A neutral Al vacancy in spinel CdAl2O4 (space group Fd-3m) (28-atom cell) was studied in PBE, where its net spin moment of the cell equals 3 μB and its largest spin moment on one atom equals 0.362 μB.

Within LDA, neutral Te_In (site 1 of 4) in ordered InTe0.5Se0.25S0.25 (space group P3m1) (32-atom cell) (remark: doubtful: the moment doesn't fit the electron count, so bands are partly filled on this k-mesh) is found to have a net spin moment of the cell of 0.795 μB and a largest spin moment on one atom of 0.302 μB.

Within PBE, neutral V_Cl (6-fold site) in Suzuki-type Li6MgCl8 (space group Fm-3m) (30-atom cell) is found to have a net spin moment of the cell of 1.001 μB and a largest spin moment on one atom of 0.011 μB.

Within HSE06, In substituting for Mo (next to 6 Se) in Mo2SSe3 (space group P3m1) (under -0.75% of biaxial strain in the (0001) plane, 12.5% In) is found to have a net spin moment of the cell of 0.996 μB and a largest spin moment on one atom of 0.119 μB.

Mn substituting for Fe in B2 CoFe (space group Pm-3m) (1 in 16) was studied in PBE, where its net spin moment of the cell equals 73.78 μB and its largest spin moment on one atom equals 3.111 μB.

Within LDA, N substituting for O (site 8 of 8) in MgZn7O8 (space group P3m1) (12.5% N) (remark: doubtful) is found to have a net spin moment of the cell of 0.273 μB and a largest spin moment on one atom of 0.198 μB.

Neutral V_Mn in MnO (manganese(II) oxide) (space group R-3m) (28-atom cell) was studied in PBEsol, where its net spin moment of the cell equals 3 μB and its largest spin moment on one atom equals 3.903 μB.

Y_Zr in ordered Hf0.5Zr0.5O2 (space group I41/a) (1 in 4) was studied in SCAN, where its net spin moment of the cell equals 0.998 μB and its largest spin moment on one atom equals 0.118 μB.

Within r2SCAN+D3(BJ)-ATM, Bi_Ge in ZrGeO4 (zirconium germanate) (space group P4/nbm) (1 in 4) is found to have a net spin moment of the cell of 1 μB and a largest spin moment on one atom of 0.137 μB.

Bi substituting for Mg in cubic perovskite KMgF3 (space group Pm-3m) (1 in 7) was studied in r2SCAN, where its net spin moment of the cell equals 1 μB and its largest spin moment on one atom equals 0.528 μB.

Within PW91, Nb_Ti (site 5 of 6) in Ti3N2O3 (space group Cm) (16.7% Nb) (remark: doubtful) is found to have a net spin moment of the cell of 0.006 μB and a largest spin moment on one atom of 0.002 μB.

Sb_Ge (site 5 of 5) in ordered Si0.5Ge2.5N4 (space group Pm) (1 in 10) was studied in PBEsol (remark: doubtful), where its net spin moment of the cell equals 0.333 μB and its largest spin moment on one atom equals 0.061 μB.

A neutral Br interstitial in rock-salt RbBr (space group Fm-3m) (32-atom cell) was studied in HSE06, where its net spin moment of the cell equals 1 μB.

Within vdW-DF-C09, Pb_In (4-fold site) in InGaS3 (space group P1) (1 in 6) (remark: doubtful) is found to have a net spin moment of the cell of 0.485 μB and a largest spin moment on one atom of 0.134 μB.

Neutral V_Si (site 3 of 5) in ordered Ge0.5Si2.5N4 (space group Pm) (28-atom cell) was studied in PBE (remark: doubtful: the moment doesn't fit the electron count, so bands are partly filled on this k-mesh), where its net spin moment of the cell equals 0.657 μB and its largest spin moment on one atom equals 0.432 μB.

P_O in MgO (magnesium oxide) (space group I4/mmm) (under +0.8% of biaxial strain in the (001) plane, 1 in 27) was studied in LDA, where its net spin moment of the cell equals 1 μB and its largest spin moment on one atom equals 0.477 μB.

Ti_Re in ReFe3 (space group P63/mmc) (1 in 6) was studied in PBE (remark: doubtful), where its net spin moment of the cell equals 4.651 μB.

A neutral Li vacancy (site 1 of 2) in Li2TaNbO6 (space group R3) (40-atom cell) was studied in PBE, where its net spin moment of the cell equals 1 μB and its largest spin moment on one atom equals 0.106 μB.

Sb_Te in BiTeCl (bismuth tellurochloride) (space group P63mc) (under +4.5% of biaxial strain in the (0001) plane (on the ordered crystal's own axes), 25% Sb) was studied in LDA (VWN) (remark: doubtful), where its net spin moment of the cell equals 0.224 μB and its largest spin moment on one atom equals 0.067 μB.

Within PBE, In substituting for Si (site 2 of 4) in SiGe (space group P3m1) (1 in 16) (remark: doubtful) is found to have a net spin moment of the cell of 0.156 μB and a largest spin moment on one atom of 0.016 μB.

Within PBEsol, neutral V_In in InGa2P3 (space group P63mc) (36-atom cell) (remark: doubtful) is found to have a net spin moment of the cell of 0.117 μB and a largest spin moment on one atom of 0.015 μB.

Within PBE, Al_Sn in LiNbO3-type zinc metastannate (space group R3c) (1 in 8) (remark: doubtful: the moment doesn't fit the electron count, so bands are partly filled on this k-mesh) is found to have a net spin moment of the cell of 0.899 μB and a largest spin moment on one atom of 0.076 μB.

Pb substituting for In (next to 1 Ga and 3 S) in In2Ga2SSe3 (space group P3m1) (12.5% Pb) was studied in LDA (remark: doubtful: the moment doesn't fit the electron count, so bands are partly filled on this k-mesh), where its net spin moment of the cell equals 0.605 μB and its largest spin moment on one atom equals 0.102 μB.

Neutral H_i in LiC (space group Immm) (under -1.2% of biaxial strain in the (001) plane, 32-atom cell) was studied in PBE, where its net spin moment of the cell equals 0.999 μB and its largest spin moment on one atom equals 0.135 μB.

A neutral V interstitial in Bi3V3N8 (space group Pm) (28-atom cell) was studied in LDA, where its net spin moment of the cell equals 0.988 μB and its largest spin moment on one atom equals 0.335 μB.

Neutral V_In in InAs (indium arsenide) (space group P3m1) (36-atom cell) was studied in HSE06+D3(BJ) (remark: doubtful), where its net spin moment of the cell equals 1 μB.

A neutral P vacancy in InAlPSb (space group R3m) (28-atom cell) was studied in LDA (remark: doubtful), where its net spin moment of the cell equals 0.108 μB and its largest spin moment on one atom equals 0.015 μB.

Neutral V_Se (site 3 of 5) in Hf3SSe5 (space group P3m1) (63-atom cell) was studied in r2SCAN+rVV10 (remark: doubtful: the moment doesn't fit the electron count, so bands are partly filled on this k-mesh), where its net spin moment of the cell equals 1.724 μB and its largest spin moment on one atom equals 0.148 μB.

Neutral Nb_i in ordered YTa0.5Nb0.5O4 (space group C2) (24-atom cell) was studied in PBE, where its net spin moment of the cell equals 1 μB and its largest spin moment on one atom equals 0.319 μB.

Bi_Se (site 3 of 5) in a sheet of Sn3SSe5 (1 in 15) was studied in HSE06 (remark: doubtful), where its net spin moment of the cell equals 1 μB.

Neutral V_In in InGaO3 (space group R3c) (40-atom cell) was studied in LDA, where its net spin moment of the cell equals 3 μB and its largest spin moment on one atom equals 0.340 μB.

Neutral V_N (next to 2 Al, 1 Ga and 1 In) in In2GaAl3N6 (space group Cm) (36-atom cell) was studied in r2SCAN (remark: doubtful), where its net spin moment of the cell equals 0.259 μB and its largest spin moment on one atom equals 0.011 μB.